Computed values

Formula	Symmetry	Functional	Remark	Formation energy [eV/atom]
B2 AuMn	Pm-3m	DFT-r2SCAN	doubtful: it includes the strain energy of another functional's geometry	-0.35
Sn2Hg6Se5Te3	Pm	rVV10	-	-0.14